Computed values

Q: What does WC give for tetragonal Sr2HfZrO6 (I4/m, tetragonal) (remark: doubtful: it includes the strain energy of another functional's geometry)?
A: The mixing energy relative to SrHfO3 and SrZrO3 in the I4/mcm structure is -0.106 meV per atom.